DFT results

PBEsol run on MgHfZrZn (P4mm), W substituting for Hf, 1 in 8 finished: density of electronic states g(E) within roughly 0.4 eV on either side of the Fermi level = 0.724 states/eV per atom
MVS run on δ-Pd2Al3 (P-3m1), Zr substituting for Al (6-fold site), 11.1% Zr finished: density of electronic states g(E) within roughly 0.4 eV on either side of the Fermi level = 0.308 states/eV per atom
LDA run on GaCo7 (Fm-3m), Zn_Ga center, site fraction 1/4 finished: density of electronic states g(E) within roughly 0.4 eV on either side of the Fermi level = 1.539 states/eV per atom, degree of spin polarisation around EF = -52.15 %, net magnetic moment of the simulation cell (spin only) = 39.43 μB, maximum atom-resolved spin moment = 1.450 μB
HSE06 run on Nb finished: density of electronic states g(E) within roughly 0.4 eV on either side of the Fermi level = 1.206 states/eV per atom
r2SCAN+D3(BJ) run on Zr2ScMg3 (C2/m), neutral V_Mg center (next to 6 Mg, 4 Sc and 2 Zr), calculated in a cell of 36 atoms finished: density of electronic states g(E) within roughly 0.4 eV on either side of the Fermi level = 0.888 states/eV per atom
HSE06 run on K2WCl4Br2 (I4/m), neutral Cl vacancy, 36-atom cell (remark: doubtful: a missing or small moment may come from starting with too little spin, or none) finished: density of electronic states g(E) within roughly 0.4 eV on either side of the Fermi level = 0.380 states/eV per atom
HSE06 run on Ca2CuO3 (Immm) finished: density of electronic states g(E) within roughly 0.4 eV on either side of the Fermi level = 0.088 states/eV per atom
HSE06 run on SrCaGaSi (Amm2), Ta substituting for Ca, 1 in 7 finished: density of electronic states g(E) within roughly 0.4 eV on either side of the Fermi level = 0.337 states/eV per atom
r2SCAN+SOC run on Ga2TiMg (P4/mmm), neutral V_Ti center, calculated in a cell of 32 atoms finished: density of electronic states g(E) within roughly 0.4 eV on either side of the Fermi level = 0.393 states/eV per atom
r2SCAN run on Cu2Pd9Mg (P4/mmm), Zn_Cu center, site fraction 1/8 finished: density of electronic states g(E) within roughly 0.4 eV on either side of the Fermi level = 0.831 states/eV per atom
SOGGA run on Ga2Au2CaLa (C2/m) finished: density of electronic states g(E) within roughly 0.4 eV on either side of the Fermi level = 0.638 states/eV per atom
rMS-RPBEl run on Nb6PtGe (Pm-3), neutral Ge vacancy, 32-atom cell finished: density of electronic states g(E) within roughly 0.4 eV on either side of the Fermi level = 1.083 states/eV per atom
PBEsol run on Ni2Pt (I41/amd) finished: density of electronic states g(E) within roughly 0.4 eV on either side of the Fermi level = 1.522 states/eV per atom, degree of spin polarisation around EF = -45.21 %, maximum atom-resolved spin moment = 0.716 μB
HISS run on AlAu (P4/nmm) finished: density of electronic states g(E) within roughly 0.4 eV on either side of the Fermi level = 0.218 states/eV per atom
PBEsol run on Ni3Nb2Si (R-3m), neutral V_Nb center, calculated in a cell of 24 atoms finished: density of electronic states g(E) within roughly 0.4 eV on either side of the Fermi level = 1.024 states/eV per atom
rev-vdW-DF2 run on NbTe5 (Cmcm) finished: density of electronic states g(E) within roughly 0.4 eV on either side of the Fermi level = 0.472 states/eV per atom